Simulation summary

| Compound | Theory | Remark | log10 of the forward rate coefficient in s⁻¹ per surface site at 200 °C, for unit coverages of the reactants | log10 of the forward rate coefficient in s⁻¹ per surface site at 300 °C, for unit coverages of the reactants | log10 of the forward rate coefficient in s⁻¹ per surface site at 400 °C, for unit coverages of the reactants | lg(k_rev/s⁻¹) at 300 °C, site-normalised, unit coverages |
|---|---|---|---|---|---|---|
| cyclo[C(CH(CH2)(CH3))CHCC(CH3)(O)CHCH]* + O* → cyclo[C(CH(CH2)2)CHCC(CH3)(O)CHCH]* + OH* on Ru(10-15) | harmonic transition-state theory on optB88-vdW//rev-vdW-DF2 | the same calculation in rev-vdW-DF2 missed its lab check on barriers | -6.3 | -3.0 | -0.8 | 1.1 |